Calculated properties

| Crystal | System | Method | Remark | Result |
|---|---|---|---|---|
| a-HfO2 slab with 6.7 surface OH per nm² | reaction O-H* + Hf(NMe2)4 → O-Hf(NMe2)3* + HNMe2 (Hf(NMe2)4 = tetrakis(dimethylamido)hafnium) at a full inhibitor layer of imidazole (bound by imidazole + OH* → C3H3N2* + H2O; 3.3 per nm²), less one molecule per cell,, surface cell area 1.19 nm², p = 10 Pa | transition-state theory on r2SCAN+rVV10 | not checked against measurements; from a constrained structure, not a true saddle; one patch of a glass that a learned potential made; with estimated vibrations | log10 of the pre-exponential factor for the reaction from the adsorbed state in s⁻¹ at 250 °C 9.9; log10 of the rate constant from the adsorbed state in s⁻¹ at 250 °C 9.5 |
| clean Cu(111) surface | reaction Hf(NMe2)4 → Hf(NMe2)3* + NMe2* (Hf(NMe2)4 = tetrakis(dimethylamido)hafnium) at a full inhibitor layer of 1,3-diisopropylimidazol-2-ylidene (bound by IiPr → IiPr*; 1.3 per nm²), surface cell area 1.48 nm², p = 10 Pa | transition-state theory on r2SCAN+rVV10 | not checked against measurements; an unconfirmed saddle; the inhibitors move aside, over an unknown barrier; with estimated vibrations | log10 of the pre-exponential factor for the reaction from the adsorbed state in s⁻¹ at 250 °C 9.9; log10 of the rate constant from the adsorbed state in s⁻¹ at 250 °C -13.7 |
| NH2/NH-terminated amorphous Si3N4 (4.3 NH2/nm², 4.3 NH/nm²) | reaction N-H* + Ru(EtCp)2 → N-Ru(EtCp)* + EtCpH (Ru(EtCp)2 = bis(ethylcyclopentadienyl)ruthenium) at a full inhibitor layer of 1,2-ethanedithiol (bound by ethanedithiol + NH2* → C2H5S2* + NH3; 3.4 per nm²), less one molecule per cell,, surface cell area 1.16 nm², p = 10 Pa | transition-state theory on r2SCAN+rVV10 | not checked against measurements; a lower path may exist; an unconfirmed saddle; its edge-sharing tetrahedra may be unusually reactive; one patch of a glass that a learned potential made; the reference layer relaxed to a lower form; the slab has a lower form; with estimated vibrations | log10 of the pre-exponential factor for the reaction from the adsorbed state in s⁻¹ at 250 °C 12.9; log10 of the rate constant from the adsorbed state in s⁻¹ at 250 °C -14.0 |
| H-terminated Si0.5Ge0.5(100)-(2×1) (one H per dimer atom) | reaction Si-H* + Hf(NMe2)4 → Si-NMe2* + HfH(NMe2)3 (Hf(NMe2)4 = tetrakis(dimethylamido)hafnium), surface cell area 1.22 nm², p = 10 Pa | transition-state theory on r2SCAN+rVV10 | this method missed its lab check on sticking probabilities; an approximate top, which may be no true saddle; one random arrangement of the alloy; with estimated vibrations | log10 of the pre-exponential factor for the reaction from the adsorbed state in s⁻¹ at 250 °C 11.3; log10 of the rate constant from the adsorbed state in s⁻¹ at 250 °C 4.2 |
| disordered RuO2 layer on Ru(0001), with 3.8 OH per nm² (a model of ruthenium's native oxide) | reaction Ru(EtCp)2 → C14H17Ru* + H* (by C-H scission, on the surface's metal atoms; Ru(EtCp)2 = bis(ethylcyclopentadienyl)ruthenium) at a full inhibitor layer of aniline (bound by aniline + OH* → C6H6N* + H2O; 3.8 per nm²), 1.57 nm² cell, gas at 10 Pa | transition-state theory on r2SCAN+rVV10 | not checked against measurements; from a constrained structure, not a true saddle; one patch of a glass that a learned potential made; other bonds change too; with estimated vibrations | log10 of the pre-exponential factor for the reaction from the adsorbed state in s⁻¹ at 250 °C 13.5 |
| bare tetragonal W2N(001), of the β-Mo2N type | reaction Ru(tmm)(CO)3 → Ru(tmm)(CO)2* + CO* (Ru(tmm)(CO)3 = tricarbonyl(trimethylenemethane)ruthenium), 1.46 nm² cell, gas at 10 Pa | transition-state theory on r2SCAN+rVV10 | this method missed its lab check on sticking probabilities; an unconfirmed saddle; the adsorbed molecule has a nearly broken bond; the saddle may be that of another motion; the slab has a lower form; with estimated vibrations | log10 of the pre-exponential factor for the reaction from the adsorbed state in s⁻¹ at 250 °C 13.0; log10 of the rate constant from the adsorbed state in s⁻¹ at 250 °C 6.2 |
| TiN (100), bare | reaction [C6H5O]* + Ru(tmm)(CO)3 → [C6H5O]Ru(tmm)(CO)2* + CO (Ru(tmm)(CO)3 = tricarbonyl(trimethylenemethane)ruthenium) at a full inhibitor layer of phenol (bound by phenol → C6H5O* + ½ H2; 5.6 per nm²), less one molecule per cell,, surface cell area 1.78 nm², p = 10 Pa | transition-state theory on r2SCAN+rVV10 | not checked against measurements; from a constrained structure, not a true saddle; with estimated vibrations | log10 of the pre-exponential factor for the reaction from the adsorbed state in s⁻¹ at 250 °C 11.3; log10 of the rate constant from the adsorbed state in s⁻¹ at 250 °C -58.5 |
| a-SiO2 slab with 4.1 surface OH per nm² | reaction O-[C3H9Si]* + NiCp2 → O-Ni(C5H5)* + [C3H9Si]C5H5 (NiCp2 = bis(cyclopentadienyl)nickel) at a full inhibitor layer of (dimethylamino)trimethylsilane (bound by SiMe3(NMe2) + H* → SiC3H9* + C2H7N; 2.8 per nm²), surface cell area 1.45 nm², p = 10 Pa | transition-state theory on r2SCAN+rVV10 | not checked against measurements; one patch of a glass that a learned potential made; the slab has a lower form; with estimated vibrations | log10 of the pre-exponential factor for the reaction from the adsorbed state in s⁻¹ at 250 °C 12.3; log10 of the rate constant from the adsorbed state in s⁻¹ at 250 °C -18.6 |
| clean Ru(0001) surface | reaction [C6H6N]* + Hf(MeCp)2Me2 → Me* + [C6H6N]Hf(MeCp)2Me* (Hf(MeCp)2Me2 = dimethylbis(methylcyclopentadienyl)hafnium) at a full inhibitor layer of aniline (bound by aniline → C6H6N* + ½ H2; 1.9 per nm²), less one molecule per cell,, surface cell area 1.57 nm², p = 10 Pa | transition-state theory on r2SCAN+rVV10 | not checked against measurements; from a constrained structure, not a true saddle; the true top may be higher; with estimated vibrations | log10 of the pre-exponential factor for the reaction from the adsorbed state in s⁻¹ at 250 °C 13.1; log10 of the rate constant from the adsorbed state in s⁻¹ at 250 °C 2.1 |
| clean W(110) surface | reaction AlCl3 → AlCl2* + Cl* at a full inhibitor layer of butanethiol (bound by BuSH → C4H9S* + ½ H2; 6.1 per nm²), less one molecule per cell,, surface cell area 1.48 nm², p = 10 Pa | transition-state theory on r2SCAN+rVV10 | not checked against measurements; from a constrained structure, not a true saddle; the inhibitors move aside, over an unknown barrier; the rate leaves out the wait in a deeper state, so may be far too fast; the reference layer relaxed to a lower form; the top may be a constrained point on the way into the layer; with estimated vibrations | log10 of the pre-exponential factor for the reaction from the adsorbed state in s⁻¹ at 250 °C 12.1; log10 of the rate constant from the adsorbed state in s⁻¹ at 250 °C 3.5 |
| clean Co(0001) surface | reaction [C5H14NSi]* + CoCp(CO)2 → C5H5* + [C5H14NSi]Co(CO)2* (CoCp(CO)2 = dicarbonyl(cyclopentadienyl)cobalt) at a full inhibitor layer of (dimethylamino)trimethylsilane (bound by SiMe3(NMe2) → SiC5H14N* + ½ H2; 2.0 per nm²), surface cell area 1.47 nm², p = 10 Pa | transition-state theory on r2SCAN+rVV10 | not checked against measurements; from a constrained structure, not a true saddle; with estimated vibrations | log10 of the pre-exponential factor for the reaction from the adsorbed state in s⁻¹ at 250 °C 13.1; log10 of the rate constant from the adsorbed state in s⁻¹ at 250 °C -13.8 |
| clean c-TaN(100), distorted | reaction Hf(NMe2)4 → C8H23HfN4* + H* (by C-H scission, on the surface's metal atoms; Hf(NMe2)4 = tetrakis(dimethylamido)hafnium) at a full inhibitor layer of ethanol (bound by EtOH → C2H5O* + ½ H2; 7.8 per nm²), surface cell area 1.54 nm², p = 10 Pa | transition-state theory on r2SCAN+rVV10 | not checked against measurements; from a constrained structure, not a true saddle; its electronic state is in doubt; the ideal slab's distortion is peculiar to this cell; with estimated vibrations | log10 of the pre-exponential factor for the reaction from the adsorbed state in s⁻¹ at 250 °C 6.6; log10 of the rate constant from the adsorbed state in s⁻¹ at 250 °C -37.9 |
| wurtzite CoO(0001) with 5.7 bridging OH per nm² (a model of cobalt's native oxide) | reaction O-H* + Ru(tmm)(CO)3 → O-Ru(CO)3(tmm·H)* (Ru(tmm)(CO)3 = tricarbonyl(trimethylenemethane)ruthenium) at a full inhibitor layer of ethanol (bound by EtOH + OH* → C2H5O* + H2O; 5.7 per nm²), less one molecule per cell,, 1.40 nm² cell, gas at 10 Pa | transition-state theory on r2SCAN+rVV10 | not checked against measurements; a higher saddle may lie on the way; from a constrained structure, not a true saddle; the constraint may raise the top; with estimated vibrations | log10 of the pre-exponential factor for the reaction from the adsorbed state in s⁻¹ at 250 °C 12.9; log10 of the rate constant from the adsorbed state in s⁻¹ at 250 °C -13.3 |
| clean Mo(110) surface | reaction MoO2Br2 → MoOBr2* + O* at a full inhibitor layer of butanethiol (bound by BuSH → C4H9S* + ½ H2; 5.9 per nm²), surface cell area 1.54 nm², p = 10 Pa | transition-state theory on r2SCAN+rVV10 | not checked against measurements; from a constrained structure, not a true saddle; the adsorbed precursor is ionized, so this holds only at about one per cell; the inhibitors move aside, over an unknown barrier; the top may be a constrained point on the way into the layer; with estimated vibrations | log10 of the pre-exponential factor for the reaction from the adsorbed state in s⁻¹ at 400 °C 12.4; log10 of the rate constant from the adsorbed state in s⁻¹ at 400 °C -4.9 |
| a-WO3 (4.1 OH nm⁻²), modelling the native oxide of tungsten, bearing the surface product of O-H* + MoOF4 → O-MoOF3* + HF | reaction MoOF3* + H2 → MoHF3(OH)*, surface cell area 1.46 nm², p = 10 Pa | transition-state theory on r2SCAN+rVV10 | not checked against measurements; from a constrained structure, not a true saddle; one patch of a glass that a learned potential made; the precursor's own reaction is doubtful; with estimated vibrations | log10 of the pre-exponential factor for the reaction from the adsorbed state in s⁻¹ at 250 °C 10.1; log10 of the rate constant from the adsorbed state in s⁻¹ at 250 °C -8.5 |